crystal & symmetry & case & theory & net magnetic moment [μB per atom] \\
\hline
monoclinic Al$_5$Co$_2$MnPtAu & Pm, monoclinic & fixed Al$_5$Co$_2$MnPtNi cell & DFT (PBEsol) & 0.17 \\